NaTi7V7O24(SO4) [P1] / r2SCAN+U / shear modulus: 42 GPa / Young's modulus E: 112 GPa
Ta₄Co₈Ga₃Al [I4/mmm, No. 139] / r²SCAN / shear modulus: 110 GPa / Young's modulus E: 283 GPa
Pd₂AsP₂Se [P2₁2₁2, No. 18] / r²SCAN / shear modulus: 46 GPa / Young's modulus E: 119 GPa
FeAs₃ [P2₁/c, No. 14] / r²SCAN / shear modulus: 73 GPa / Young's modulus E: 174 GPa